| Formula | Symmetry | Case | Functional | Remark | ²⁹Si isotropic hyperfine coupling constant [MHz] | Anisotropic ²⁹Si hyperfine constant b (A∥ = a + 2b) [MHz] |
|---|---|---|---|---|---|---|
| β-silicon carbide | - | oxygen substituting for carbon adjacent to a carbon vacancy (OC–VC), 3C polytype, charge +1, spin 1/2, about Cs symmetry, nucleus: Si with 4 C at 1.88 to 1.91 Å, 3.06 Å from the atom with the most spin, mean of 2 alike | DD-PBE0 on HSE06 geometries | the isotropic part lacks core polarization | -7.86 | -1.25 |
| silicon (Si) | - | scandium in an interstitial position (Sc_{i}), charge 0, spin 3/2, about Td symmetry, nucleus: Si with 4 Si at 2.35 Å, 9.73 Å from the atom with the most spin, mean of 12 alike | DD-PBE0 on HSE06 geometries | the ground state is unsure; sensitive to the k-mesh; the isotropic part lacks core polarization | -3.61 | -0.04 |
| β-Si3N4 | P63/m | Mg on Si's site, charge 0, spin 1, about Cs symmetry, nucleus: Si with 4 N at 1.65 to 1.77 Å, 3.56 Å from the atom with the most spin, mean of 2 alike | PBEsol on HSE06 geometries | the isotropic part lacks core polarization | 3.16 | -0.13 |
| alpha-quartz silica | No. 154 | carbon substituting for oxygen adjacent to carbon substituting for oxygen (CO–CO), charge -1, spin 1/2, about C1 symmetry, nucleus: Si with 3 O at 1.62 to 1.64 Å and 1 C at 1.80 Å, 1.8 Å from the atom with the most spin | PBEsol on HSE06 geometries | the isotropic part lacks core polarization | 11.2 | -2.50 |